Compound; System; Functional; Remark; Core-level Cl 2p3/2 binding energy (from the vacuum level of the adsorbate-free surface, calibrated to one measured line) [eV]
HfO2 (amorphous, 6.7 surface F per nm²); "Cl atom (bonded to Mo; one of 2 alike) of intact adsorbed MoO2Cl2, coverage 0.84 per nm²"; PBEsol ΔSCF on r²SCAN+rVV10 geometries; "its lab check passed, but had no case like this; one small patch, and a learned potential made the glass; the surface is metastable, as it has a lower form; at best metastable, as a reacted form is lower; less sure, as electrons probably drifted into a level that the hole pulls down"; 205.89